## monoclinic hafnium dioxide (P21/c, #14), diffusion of the N(O)-Va(O) complex, path: the lowest for long-range travel along one line, charge +1
r²SCAN results
remark: a rival form or path lies close; not checked against measurements
energy barrier to migration with the cell volume changed hydrostatically by -1.5%: 2.253 eV
energy barrier to migration with the cell volume changed hydrostatically by +1.5%: 2.365 eV
hopping barrier for (001) biaxial strain of -2%: 2.211 eV
hopping barrier for (001) biaxial strain of +2%: 2.315 eV
migration energy at -1% strain under uniaxial stress along [100]: 2.295 eV
migration energy at +1% strain under uniaxial stress along [100]: 2.326 eV